hcp Sn(0001) surface, 10.7 Å thick film by PBEsol => surface energy 0.44 J/m2; vs expt.: Sn (I41/amd): mean surface energy = 0.68 J/m² (polycrystal)
stannite-type Cu2CdSnS4, Si replacing Cu (SiCu), 1 out of 8 by PBEsol => substitution energy 1.76 eV
tetragonal MgPd5Te [No. 123], neutral Mg vacancy defect (VMg), 28-atom simulation cell by mBEEF => density of states within about 0.4 eV of the Fermi level 0.384 states/eV per atom
monoclinic Sn3Ge7Si6 [No. 8], Ga replacing Ge (GaGe) (site 2 of 7), 1 out of 14 by HSE06 => density of states within about 0.4 eV of the Fermi level 0.082 states/eV per atom
tetragonal Co3Pt4Ni(100) surface [No. 139], 3.8 Å thick film by r2SCAN => surface energy 2.20 J/m2
orthorhombic HfWO4(100) surface [No. 65], 10.2 Å thick film by PBEsol => density of states within about 0.2 eV of the Fermi level 0.438 states/eV per atom
cubic CuSbF6 [No. 225], neutral Cu self-interstitial (Cu(i)), 32-atom simulation cell by LDA => density of states within about 0.4 eV of the Fermi level 0.479 states/eV per atom, spin polarisation near the Fermi level -10.44 %, net spin moment of the cell 0.143 μB, largest spin moment on one atom 0.140 μB
trigonal MgZn5S5Se [No. 156], neutral Se vacancy defect (VSe), vs. pure elements, 48 atoms/cell by PBEsol => defect formation energy 3.42 eV
MgLaCuGa [F-43m], neutral La-on-Mg antisite, 32-atom cell by r2SCAN => density of states within about 0.4 eV of the Fermi level 0.445 states/eV per atom
rhombohedral Mg3ZnGe2O8 [No. 166] by PBEsol => transverse speed of sound in a polycrystal 4.393 km/s, elastic Debye temperature 672.7 K
monoclinic HgZn5Se3Te3 [No. 8], neutral Se vacancy defect (VSe) (next to 2 Hg and 2 Zn), 36-atom simulation cell by PBEsol => computed widest gap near the Fermi level 0.927 eV, computed gap between filled and empty levels 0.927 eV
tetragonal BaMg2LaCo [No. 123] by WC => density of states within about 0.4 eV of the Fermi level 0.754 states/eV per atom